Computed values

Formula	Case	Functional	Remark	²⁹Si A-tensor principal component of least magnitude [MHz]	Middle principal silicon-29 HFC value by magnitude [MHz]	²⁹Si principal hyperfine coupling constant of largest magnitude [MHz]
Si	complex of a substitutional In dopant and a substitutional S dopant, charge 0, spin 1/2, about C3v symmetry, nucleus: Si with 4 Si at 2.36 to 2.37 Å, 5.87 Å from the atom with the most spin, mean of 6 alike	HSE06 hybrid DFT	probably depends on the cell's size; the isotropic part lacks core polarization	-18.8	-19.1	-20.6
4H-SiC	complex of F on the C site and Sc on the Si site, 4H polytype, charge +1, spin 1/2, on the hexagonal site of C and the quasi-cubic site of Si, about Cs symmetry, nucleus: Si with 4 C at 1.87 to 1.90 Å, 2.89 Å from the atom with the most spin	HSE06 hybrid DFT	the isotropic part lacks core polarization	-35.2	-36.5	-47.0